Calculated properties

r2SCAN+rVV10 predicts that a surface Al atom (bonded to F and 4 O, and to N of the adsorbate; 1.7 Å below the adsorbate-free surface's top heavy atom) beside intact adsorbed SiMe2(NMe2)2 on a-Al₂O₃ with F coverage of 7.2 nm⁻² (coverage 0.90 × 10¹⁴ cm⁻²) (remark: one small patch, and a learned potential made the glass; the surface is metastable, as it has a lower form) has an Al–F bond length of 1.82 Å, a d_min(Al–O) of 1.83 Å, an Al-O bond length (max) of 2.19 Å and an Al–N(ads) bond length of 2.10 Å.